Calculated properties

Mo3(P2O7)2 (P-1) was studied in the spin-polarised Bethe-Salpeter equation (on G0W0's levels from HSE06), where its energy of the lowest d-d exciton by the Bethe-Salpeter equation equals 1.55 eV.

Within the spin-polarised Bethe-Salpeter equation (on G0W0's levels from HSE06), CrNbMo2O10 (P21/m) is found to have an energy of the lowest d-d exciton by the Bethe-Salpeter equation of 1.99 eV.